First-principles data

When an O atom (bonded to 3 In and 1 Zn; 3.71 Å from the defect) at an O vacancy holding one H (charge -1; as H on metal; the missing O was bonded to 1 In, 1 Ga and 1 Zn; nearest metals In at 2.0 Å, Zn at 2.0 Å, Ga at 2.0 Å, Ga at 3.0 Å and Zn at 3.7 Å) in low-density amorphous structure of InGaZnO4 at 4.75 grams per cubic centimetre is calculated with HSE06 on r2SCAN geometries (remark: such values missed their lab check; a learned potential made the glass; it may ionize in a larger cell; metals trap two of the electrons, and in HSE06 such forms are almost never as stable as charge +1), the ¹⁷O quadrupolar coupling constant C_Q is -2.64 MHz.